## Ge<sub>7</sub>Si<sub>9</sub> (space group R3m, rhombohedral)
HSE06 hybrid DFT results
calculated minimum direct energy gap: 1.435 eV

## ZnN<sub>6</sub> (space group P2<sub>1</sub>/c, monoclinic)
optB88-vdW results
calculated minimum direct energy gap: 3.842 eV

## Mg<sub>4</sub>HgO<sub>5</sub> (space group C2/m, monoclinic)
HSE06 hybrid DFT results
calculated minimum direct energy gap: 3.489 eV

## cubic Cs<sub>2</sub>NaAlF<sub>6</sub> (space group Fm-3m, cubic), biaxially strained by -2% in the (001) plane
DD-r2SCANH results
calculated minimum direct energy gap: 12.61 eV

## Y<sub>2</sub>CS (space group R3m, rhombohedral), biaxially strained by -1.5% in the (11-20) plane
HSE06 hybrid DFT results
calculated minimum direct energy gap: 1.001 eV

## HfZrGe2O8 (space group Cm)
HSE06 hybrid DFT results
calculated minimum direct energy gap: 5.846 eV

## In<sub>5</sub>As<sub>2</sub>Sb<sub>3</sub> (space group R3m, rhombohedral), biaxially strained by +1.5% in the (11-20) plane
r2SCAN0 results
calculated minimum direct energy gap: 0.354 eV
measured: unstrained InAs0.4Sb0.6 (alloy, F-43m): optical gap 0.1 eV (298 K, approximate composition of gap minimum; may be raised by Moss-Burstein shift, optical absorption)

## AgGaTe2 (space group I-42d), +3.6% shear strain between [100] and [001]
HSE06 hybrid DFT results
calculated minimum direct energy gap: 1.142 eV
strain energy: 3.109 meV per atom
shear component of the stress tensor: 0.895 GPa
measured: unstrained AgGaTe2 (chalcopyrite, I-42d): band gap 1.35 eV